formula & system & theory & remark & result \\
\hline
the reaction AlH* → Al* + H* on Al/Rh-terminated RhAl(110) & - & rev-vdW-DF2 & this method missed its lab check & reaction barrier measured from the adsorbed reactant 0.34 eV \\
4H-silicon carbide & W atom occupying a Si lattice site, Si_k site, net magnetic moment 0 μB when the charge is +2 and 1 μB when it is +1 & r2SCAN & such values missed their lab check & Franck–Condon relaxation energy in charge state +2 after a vertical transition from charge state +1 0.31 eV; Huang–Rhys factor on the q = +2 potential energy surface, starting from the q = +1 structure 4.1; energy of the effective phonon mode at charge +2, 1D configuration coordinate for the +2/+1 transition 66 meV; Franck–Condon relaxation energy in charge state +1 after a vertical transition from charge state +2 0.30 eV; Huang–Rhys factor on the q = +1 potential energy surface, starting from the q = +2 structure 4.1; energy of the effective phonon mode at charge +1, 1D configuration coordinate for the +2/+1 transition 65 meV \\
pristine Mo(110) & bis(ethylcyclopentadienyl)ruthenium adsorbed on a full inhibitor layer of pyridine (bound by pyridine → C5H4N* + ½ H2; 4.6 per nm²), less one molecule per cell,, supercell area 1.54 nm², p_gas = 10 Pa & transition-state theory on optB88-vdW//r²SCAN+rVV10 & not checked against measurements; with estimated vibrations & base-10 logarithm of the equilibrium fractional coverage of the intact adsorbate at 250 °C, without reactions -4.6 \\
gas-phase reaction Zn(tBu)Cl → ZnHCl + Me2C=CH2 & - & ωB97M-V//PBE0-D3(BJ) & not checked against measurements & reaction enthalpy at 298 K 71.3 kJ/mol; Gibbs free energy of reaction at 298 K and 1 bar 23 kJ/mol; Gibbs free energy of reaction at 500 K and 1 bar -11 kJ/mol; Gibbs free energy of reaction at 700 K and 1 bar -45 kJ/mol \\